Calculated properties

ωB97X-D3(BJ) gives gaseous CFClBrI⁻ (doublet, anion of: bromochlorofluoroiodomethane) a Hirshfeld spin population on the F atom of 0.04, a Hirshfeld spin population on the Cl atom of 0.07, a Hirshfeld spin population on the Br atom of 0.09 and a Hirshfeld spin population on the I atom of 0.41.

ωB97X-D3(BJ) gives gaseous SiHFCl2⁻ (doublet, anion of: dichlorofluorosilane) a Hirshfeld spin population on the F atom of 0.03 and a Hirshfeld atomic spin population of each Cl of 0.17.